With HSE06, we obtain for K<sub>B</sub> in cubic BN a shortest K–N bond length, q = -1 of 1.93 angstrom, a Δr(K) from the lattice site, q = -1 of 0.30 angstrom, a shortest K–N bond length, q = -2 of 2.01 angstrom and a Δr(K) from the lattice site, q = -2 of 0.02 angstrom.